Calculations on a Ga atom (bonded to 5 O; 3.98 Å from the defect) at an O vacancy (charge 0; the missing O was bonded to 2 Ga and 1 Zn; nearest metals Ga at 1.2 Å, Ga at 1.6 Å, Zn at 2.1 Å, Zn at 2.8 Å and Ga at 3.2 Å) in amorphous Ga-Zn oxide (Ga:Zn = 1:1) with r2SCAN meta-GGA (remark: such values missed their lab check; a learned potential made the glass) yield a NQCC C_Q for Ga-71 of -16.1 MHz and an electric field gradient asymmetry parameter of 0.30.
With HSE06 on r2SCAN geometries, we obtain for a Ga atom (bonded to 5 O; 3.52 Å from the defect) at an O vacancy holding one H (charge -1; as H on metal; the missing O was bonded to 2 Ga and 1 Zn; nearest metals Ga at 1.4 Å, Ga at 1.8 Å, Zn at 2.8 Å, Ga at 3.2 Å and Ga at 3.3 Å) in a-GaZnO (Ga:Zn = 5:1) (remark: such values missed their lab check; a learned potential made the glass; metals trap two of the electrons) a NQCC C_Q for Ga-71 of -14.5 MHz.
With r2SCAN meta-GGA, we obtain for a Ga atom (bonded to 4 O at 1.82 to 1.91 Å) in amorphous Ga-Zn oxide (Ga:Zn = 2:1) (defect-free, quenched sample 5) (remark: such values missed their lab check; a learned potential made the glass) a NQCC C_Q for Ga-71 of 21.7 MHz and an electric field gradient asymmetry parameter of 0.50.
Calculations on a Ga atom (bonded to 5 O; 3.84 Å from the defect) at interstitial H (charge +1; as a hydroxyl; nearest metals Ga at 2.4 Å, Ga at 2.4 Å, Ga at 2.8 Å, Ga at 3.0 Å and Ga at 3.3 Å) in am-Ga2O3 with r2SCAN meta-GGA (remark: such values missed their lab check; a learned potential made the glass) yield a NQCC C_Q for Ga-71 of -26.5 MHz and an electric field gradient asymmetry parameter of 0.24.
Calculations on a Ga atom (bonded to 4 O; 2.57 Å from the defect) at interstitial H (charge -1; as a hydroxyl; nearest metals Zn at 2.4 Å, Ga at 2.5 Å, Zn at 2.6 Å, Ga at 2.6 Å and In at 3.1 Å) in amorphous InGaZnO_x (In/Ga/Zn molar ratio 1/4/1) with r2SCAN meta-GGA (remark: such values missed their lab check; a learned potential made the glass; metals trap two of the electrons, and in HSE06 such forms are almost never as stable as charge +1; includes a lasting rearrangement of the glass; the sign means little, as η is near 1) yield a NQCC C_Q for Ga-71 of 16.3 MHz and an electric field gradient asymmetry parameter of 0.91.
Calculations on a Ga atom (bonded to 4 O; 1.78 Å from the defect) at an O vacancy (charge +2; the missing O was bonded to 1 In and 2 Ga; nearest metals Ga at 1.8 Å, Ga at 2.3 Å, In at 2.5 Å, In at 3.1 Å and In at 3.4 Å) in amorphous In-Ga oxide (In:Ga = 1:1) with HSE06 on r2SCAN geometries (remark: such values missed their lab check; a learned potential made the glass) yield a NQCC C_Q for Ga-71 of 9.8 MHz.
With HSE06 on r2SCAN geometries, we obtain for a Ga atom (bonded to 4 O; 2.41 Å from the defect) at an O vacancy with one H 3.0 Å away (charge -1; as H on metal; the missing O was bonded to 2 Ga and 1 Zn; the metals nearest to the vacant site are Zn at 1.8 Å, In at 2.0 Å, In at 2.5 Å, Ga at 3.3 Å and Ga at 3.5 Å) in amorphous In-Ga-Zn oxide (In:Ga:Zn = 2:3:1) (remark: such values missed their lab check; a learned potential made the glass; metals trap two of the electrons, and in HSE06 such forms are almost never as stable as charge +1; includes a lasting rearrangement of the glass) a NQCC C_Q for Ga-71 of -15.2 MHz.
With r2SCAN meta-GGA, we obtain for a Ga atom (bonded to 4 O; to 5 O without the defect; 2.14 Å from the defect) at an O vacancy (charge +2; the missing O was bonded to 2 In, 1 Ga and 1 Zn; nearest metals In at 2.0 Å, Ga at 2.1 Å, In at 2.6 Å, Zn at 2.8 Å and Zn at 3.2 Å) in amorphous InGaZnO_x (In/Ga/Zn molar ratio 3/1/2) (remark: such values missed their lab check; a learned potential made the glass; includes a lasting rearrangement of the glass) a NQCC C_Q for Ga-71 of 20.1 MHz and an electric field gradient asymmetry parameter of 0.74.
With r2SCAN meta-GGA, we obtain for a Ga atom (bonded to 4 O at 1.82 to 1.86 Å) (the 3rd highest in coupling of 3 such) in amorphous InGaZnO4 cooled from the melt at 3 K/ps (quenched, defect-free, sample ID 6) (remark: such values missed their lab check; a learned potential made the glass) a NQCC C_Q for Ga-71 of -8.3 MHz and an electric field gradient asymmetry parameter of 0.59.
With LAK on r2SCAN geometries, we obtain for a Ga atom (bonded to 4 O; 3.36 Å from the defect) at interstitial H (charge -1; as a hydroxyl; nearest metals In at 2.6 Å, In at 2.6 Å, Ga at 2.7 Å, In at 2.7 Å and Ga at 3.0 Å) in amorphous InGaZnO_x (In/Ga/Zn molar ratio 3/2/1) (remark: such values missed their lab check; a learned potential made the glass; it may ionize in a larger cell; metals trap two of the electrons, and in HSE06 such forms are almost never as stable as charge +1) a NQCC C_Q for Ga-71 of 22.3 MHz.
With HSE06 on r2SCAN geometries, we obtain for a Ga atom (with a share of the trapped electrons; neighbours O at 1.83, 1.88 and 1.97 Å; nearest metal Ga at 2.42 Å; 1.53 Å from the defect) at an O vacancy (charge 0; the missing O was bonded to 2 Ga and 1 Zn; nearest metals Ga at 1.3 Å, Ga at 1.5 Å, Zn at 2.6 Å, Zn at 3.1 Å and Zn at 3.1 Å) in a-GaZnO (Ga:Zn = 1:5) (remark: such values missed their lab check; a learned potential made the glass) a NQCC C_Q for Ga-71 of -23.2 MHz and an electric field gradient asymmetry parameter of 0.79.
Calculations on a Ga atom (bonded to 4 O at 1.82 to 1.89 Å) (the higher in coupling of 2 such) in amorphous In-Ga-Zn oxide (In:Ga:Zn = 4:1:1) (defect-free, quenched sample 7) with HSE06 on r2SCAN geometries (remark: such values missed their lab check; a learned potential made the glass) yield a NQCC C_Q for Ga-71 of 13.5 MHz.
With r2SCAN meta-GGA, we obtain for a Ga atom (neighbours O at 1.85, 1.89 and 1.94 Å; H at 1.58 Å; nearest metal In at 3.22 Å; 1.58 Å from the defect) at an O vacancy holding one H (charge +1; as H on metal; the missing O was bonded to 1 In and 2 Ga; nearest metals Ga at 1.9 Å, Ga at 2.5 Å, In at 2.6 Å, In at 2.9 Å and Ga at 3.6 Å) in a-InGaO (In:Ga = 2:1) (remark: such values missed their lab check; a learned potential made the glass) a NQCC C_Q for Ga-71 of -24.6 MHz and an electric field gradient asymmetry parameter of 0.83.
With HSE06 on r2SCAN geometries, we obtain for a Ga atom (bonded to 4 O; 3.39 Å from the defect) at an O vacancy holding one H (charge -1; as H on metal; the missing O was bonded to 1 In and 2 Ga; nearest metals In at 1.8 Å, Ga at 2.0 Å, Ga at 2.2 Å, Ga at 3.3 Å and Ga at 3.5 Å) in a-InGaO (In:Ga = 1:5) (remark: such values missed their lab check; a learned potential made the glass; metals trap two of the electrons, and in HSE06 such forms are almost never as stable as charge +1) a NQCC C_Q for Ga-71 of 22.7 MHz.
With r2SCAN meta-GGA, we obtain for a Ga atom (bonded to 4 O; 2.84 Å from the defect) at interstitial H (charge +1; as a hydroxyl; nearest metals Ga at 2.3 Å, Ga at 2.7 Å, In at 2.7 Å, Ga at 2.8 Å and Ga at 2.9 Å) in amorphous In-Ga oxide (In:Ga = 1:2) (remark: such values missed their lab check; a learned potential made the glass; includes a lasting rearrangement of the glass) a NQCC C_Q for Ga-71 of 22.6 MHz and an electric field gradient asymmetry parameter of 0.47.
With LAK on r2SCAN geometries, we obtain for a Ga atom (bonded to 6 O; 3.46 Å from the defect) at an O vacancy holding one H (charge -1; as H on metal; the missing O was bonded to 2 Ga and 1 Zn; nearest metals Zn at 1.8 Å, Ga at 1.9 Å, Ga at 2.1 Å, Zn at 2.7 Å and Ga at 3.4 Å) in a-GaZnO (Ga:Zn = 1:2) (remark: such values missed their lab check; a learned potential made the glass; metals trap two of the electrons, and in HSE06 such forms are almost never as stable as charge +1) a NQCC C_Q for Ga-71 of -14.9 MHz.